First-principles data

1. WRu2Al(110) in Fm-3m, 10.7 Å film: vdW-DF-cx E_vac − EF 4.93 eV
2. Fe3Sn in P63/mmc, Si substituting for Sn, 1 in 6: PBEsol+DMFT maximum dynamically screened moment of a d shell in the paramagnetic state 1.636 μB, max. instantaneous d moment 2.240 μB
3. antifluorite potassium polonide: r²SCAN (remark: doubtful) orientationally averaged effective hole mass (harmonic average) 2.275 m_0
4. Ta2Se3 in P21/m, (010) surface, 10.1 Å film: HSE VBM depth below vacuum 4.80 eV
5. Sc2TiAs3(110) in I4/mmm, 10.6 Å film: HSE (remark: doubtful: it includes the strain energy of another functional's geometry) surface energy σ 0.61 J/m2
6. SnPtS2Te2 in P3m1, Br substituting for S (site 1 of 2), 1 in 8: PET-MAD-S 1.6 (machine-learned potential) (remark: doubtful: it includes the strain energy of another functional's geometry) substitution energy E_sub 0.00 eV
7. Rb2PdSe2 in Immm: BEEF-vdW volume per atom 31.4 Å³ per atom
8. Ta6W5Al in C2/m, Re_W (site 3 of 3), 1 in 10: GGA-PBEsol substitution energy E_sub -0.67 eV
9. Bi2SO6 in C2/c, H_O (site 1 of 3), 2.78% H: r²SCAN+D4 total spin magnetic moment of the cell 1 μB, largest local magnetic moment (spin contribution) 0.187 μB
10. perovskite YGaO3 in Pnma, Cd substituting for Y, 1 in 8: GGA-PBEsol computed largest gap near EF 3.626 eV, computed energy gap between occupied and unoccupied states 0.000 eV
11. Pd8SbTe2, (100)-oriented film, about 7 Å thick (on the ordered crystal's own axes), with Se for the outermost Te: HSE computed energy gap 0.00 eV
12. TaNbVGe2 in Pmc21: PET-OMAD-S (machine-learned potential) formation energy from the elements -0.39 eV/atom
13. CrPdP(10-10) in P-62m, 10.9 Å film: HISS computed energy gap 0.00 eV
14. CsO3Br(11-20) in R3m, 12.9 Å film: PBEsol+D3 electron affinity χ 1.65 eV
15. rock-salt MgSe in Fm-3m: r²SCAN median optical transition energy E_med 6.358 eV
16. ScIrBi in F-43m, (110) surface, 11.3 Å film: r²SCAN mean nearest-neighbour distance 2.685 Å, separation of the film's two opposite outermost atomic planes 9.423 Å, minimum interatomic distance 2.549 Å
17. CsRbMg2Sb2 in P4mm, Vac_Cs[0], 24-atom cell, from the pure elements: vdW-DF3-opt2 energy of formation 1.94 eV
18. Ni5Co2Cu4 in Cm: EAM (force field) polycrystalline transverse sound velocity 2.885 km/s, Debye temperature derived from elastic moduli 428.0 K
19. NbIrCo4 in F-43m, Ir_Co[0], 24-atom cell: HSE12 (remark: doubtful: the run may have ended in a false, metastable or unconverged electronic or spin state) D(E) averaged from about 0.4 eV below to about 0.4 eV above EF 0.293 states/eV per atom, spin polarization ratio near the Fermi energy -17.40 %, total spin magnetic moment of the cell 30.52 μB, largest local magnetic moment (spin contribution) 2.229 μB
20. ZrMoTe4 in Cm, nanosheet, 1 layer: r²SCAN+rVV10 E_vac − EF 5.38 eV
21. LaNi2Al3 in P6/mmm, neutral Al vacancy, 36-atom cell, from the pure elements: GGA-PBEsol energy of formation 2.36 eV
22. LiMgH3 in R-3, Co_Li, 1 in 8: GGA-PBEsol substitution energy E_sub 1.51 eV
23. Fe4CoPd2Ni in I4/mmm: HISS net magnetic moment μ 1.99 Bohr magnetons per atom
24. Mg3PtAl3Ge2 in P-62m, Si substituting for Ge, 1 in 6: MS-PBEl (remark: doubtful: it includes the strain energy of another functional's geometry) substitution energy E_sub 0.29 eV
25. BeZnS2 in Pna2_1: HISS computed energy gap 5.14 eV
26. CdFeC2O6 in R-3: PBEsol+DMFT maximum dynamically screened moment of a d shell in the paramagnetic state 3.858 μB, max. instantaneous d moment 3.877 μB
27. VRu2Si in P4_2/mmc: MS2 computed energy gap 0.00 eV
28. Fe2Co5Si in Pbam: r²SCAN+rVV10 D(E) averaged from about 0.4 eV below to about 0.4 eV above EF 0.583 states/eV per atom, spin polarization ratio near the Fermi energy -39.91 %, largest local magnetic moment (spin contribution) 2.985 μB
29. YCu3P2(001) in C2/m, 19.0 Å film: GGA-PBEsol E_vac − EF 2.60 eV
30. CoVO4 in C2/m: HSE computed energy gap 3.43 eV
31. Y2Pd2Ga(101) in P4/mbm, 11.5 Å film: r²SCAN+D3(BJ)-ATM E_vac − EF 3.16 eV
32. Nb2MoSe2Te4 in P3m1, P_Se (site 1 of 2), 1 in 8: MS-B86bl (remark: doubtful: it includes the strain energy of another functional's geometry) substitution energy E_sub 1.11 eV